First-principles data

compound; space group; case; method; result
T2-Al₂MgC₂; -; -2.4% (112̄0) biaxial strain; PET-OMat-S (machine-learned potential); "energy relative to the unstrained cell 12.97 meV/atom; mean in-plane stress, positive in tension -7.767 GPa"
VTaTi₂Si₄; Pmmm; [100] axis strained uniaxially by -1.2%; PET-OMat-S (machine-learned potential); "energy relative to the unstrained cell 0.915 meV/atom; uniaxial stress, positive in tension -1.655 GPa"
Co₂Mn₂N; P4/mmm; -1% (110) biaxial strain; PET-OMat-S (machine-learned potential); "energy relative to the unstrained cell 2.119 meV/atom; mean in-plane stress, positive in tension -3.287 GPa"
K6Si2O7; P21/c; +2.4% uniaxial strain along [010]; DFT (PBEsol); "energy relative to the unstrained cell 1.781 meV/atom; uniaxial stress, positive in tension 1.377 GPa"